Simulation summary

Formula & Symmetry & System & Theory & Density of states within about 0.2 eV of the Fermi level [states/eV per atom] \\
\hline
tetragonal LiZrPdIn & P4/nmm, #129 & on the lattice of LiZrNiIn & mTASK & 0.382 \\